Q: What does HSEsol give for a (001)-oriented film of NSc (around 9 angstroms thick, outermost scandium swapped out for indium)?
A: The calculated direct band gap is 1.496 eV.

Task: estimate the DFT (PBE) result for the neutral Se self-interstitial (Se(i)) in trigonal SeTe2Zn3 (P3m1, trigonal) (periodic cell with 24 atoms).
Answer: calculated maximum bandgap in the neighbourhood of the Fermi energy 0.802 eV and calculated energy gap between occupied and unoccupied states 0.802 eV